{"compound": "bare Ru(0001) surface", "system": "surface Ru atom (bonded to 9 Ru, and to O of the adsorbate; level with the adsorbate-free surface's top heavy atom) beside intact adsorbed H2O, coverage 0.99 × 10¹⁴ cm⁻²", "method": "PBEsol ΔSCF on r2SCAN+rVV10 geometries", "core-level Ru 3d5/2 binding energy (from the Fermi level, calibrated to one measured line) [eV]": 279.85, "core-level Ru 3d5/2 binding-energy shift (relative to the substrate's own line) [eV]": -0.14}
{"compound": "amorphous oxide of In and Ga in the atomic ratio 3:1", "system": "O atom (bonded to 4 In; 2.87 Å from the defect) at an O vacancy holding one H (charge +1; as H on metal; the missing O was bonded to 4 In; nearest metals In at 2.1 Å, In at 2.2 Å, In at 2.3 Å, In at 3.0 Å and Ga at 3.3 Å)", "method": "HSE06 on r2SCAN geometries", "remark": "such values missed their lab check; a learned potential made the glass", "quadrupole coupling C_Q of ¹⁷O [MHz]": 2.88}
{"compound": "polar o-HfO2 with 6.25% of the cations replaced by B and 1.56% of the O sites left vacant as compensation", "system": "zero stress, single Hf30B2O63 SQS, homogeneous polarization switching via Pbcm, O ions crossing the cation planes", "method": "DFT-r2SCAN", "remark": "not checked against measurements", "switching barrier [meV per formula unit]": 228.3, "energy of the reversed state relative to the start, with the dopants left in place [meV per formula unit]": 20.7, "spontaneous polarization (half the charge switched along c) [μC/cm²]": 73.6}
{"compound": "cyclo[C(CH2)CHCHCHCH]_ad + O_ad → cyclo[C(CH)CHCHCHCH]_ad + OH_ad on the (211) surface of Ir", "method": "optB88-vdW//rev-vdW-DF2", "remark": "the same calculation in rev-vdW-DF2 missed its lab check", "activation barrier from the separately adsorbed reactants [eV]": 1.73}
{"compound": "trisilylamine adsorbed on Ge(100)-(2×1), with one H on each dimer atom", "system": "intact molecule, surface coverage 0.78 nm^-2", "method": "ωB97M-V//r2SCAN+rVV10", "remark": "not checked against measurements", "adsorption energy (negative if bound) [eV]": -0.58}
{"compound": "amorphous InGaZnO4 (cooled at 3 K/ps)", "system": "In atom (with a share of the trapped electrons; neighbours O at 2.13, 2.15 and 2.16 Å; nearest metal Ga at 2.60 Å; 2.11 Å from the defect) at an O vacancy holding one H (charge -1; as H on metal; the missing O was bonded to 1 Ga and 3 Zn; nearest metals Zn at 2.0 Å, Ga at 2.0 Å, In at 2.1 Å, Zn at 2.8 Å and Ga at 2.9 Å)", "method": "LAK on r2SCAN geometries", "remark": "such values missed their lab check, which had only other elements; a learned potential made the glass; metals trap two of the electrons, and in HSE06 such forms are almost never as stable as charge +1", "quadrupole coupling C_Q of ¹¹⁵In [MHz]": -349, "field-gradient asymmetry η": 0.77}
{"compound": "monoclinic HfO2(-111) hydroxylated to 2.3 bridged and 2.3 terminal OH groups/nm²", "system": "surface Hf atom (bonded to 6 O, and to I of the adsorbate; 1.5 Å below the adsorbate-free surface's top heavy atom) beside the adsorbed product of the step O-HfI3* + H2O → O-HfI2(OH)* + HI (earlier: HfI4 binds at O-H and loses I as HI), coverage 0.76 × 10¹⁴ cm⁻²", "method": "PBEsol ΔSCF on r2SCAN+rVV10 geometries", "remark": "its lab check passed, but had no case like this; its calibration, in a metal, may not carry over; the product may have lower forms; less sure for a transition metal in a compound", "core-level Hf 4f7/2 binding energy (from the vacuum level of the adsorbate-free surface, calibrated to one measured line) [eV]": 21.21}
{"compound": "Si(100)-(2×1), with one H on each dimer atom", "system": "reaction Si-H* + MoOCl4 → Si-Cl* + MoHOCl3, 1.18 nm² cell", "method": "r2SCAN+rVV10", "remark": "this method missed its lab check on barriers", "transition-state energy (relative to the separated reactants) [eV]": 0.11}